Simulation summary

CO2 adsorbed on chlorinated m-HfO2(-111) (2.3 nm⁻² terminal Cl, 6.9 nm⁻² bridging Cl) (coverage 0.76 per nm², intact) was studied in r2SCAN+rVV10 (remark: not checked against measurements), where its adsorption energy (negative if bound) equals -0.24 eV.
Within PBE0-D3(BJ)//ωB97X-D3(BJ), the gas-phase ion-pair formation e⁻ + GaMe2(dmae) → GaMe2⁻ + dmae⁺ (rearranged) + e⁻ (dmae: 2-dimethylaminoethoxo) (remark: not checked against measurements) is found to have a thermochemical threshold energy at 0 K of 8.60 eV.
Within HSE06-D3(BJ)//r2SCAN+rVV10, the reaction Cl* + H* → HCl(g) (recombinative desorption) at neighbouring atoms of two dimers in one row (Si-Cl and Ge-H) on Si0.5Ge0.5(001)-(2×1) with H background coverage around the reaction site, fully strained to Si (−2.0%) (2.36 nm² cell) (remark: not checked against measurements; a state with two lone dangling bonds may have a lower, spin-polarized form; one random arrangement of the alloy) is found to have a reaction energy (to the separated products) of 2.94 eV.
Within harmonic transition-state theory on r2SCAN+rVV10//rev-vdW-DF2, the reaction SiClI* → SiCl* + I* on Si-terminated NiSi2(111) (remark: the same calculation in rev-vdW-DF2 missed its lab check on barriers; no saddle, as the path falls straight to the products) is found to have a log10 of the forward rate constant in s⁻¹ (200 °C) of 13.0, a log10 of the forward rate constant in s⁻¹ (300 °C) of 13.1, a log10 of the forward rate constant in s⁻¹ (400 °C) of 13.0 and a log10 of the backward rate constant in s⁻¹ (300 °C, per site at unit coverages) of 10.2.